We ran r2SCAN on Co6 Pd1 Pt1 Zr8 [P2/m, monoclinic] and found that its ⟨d_NN⟩ (Zr site, 14-fold coordination) is 3.001 Å.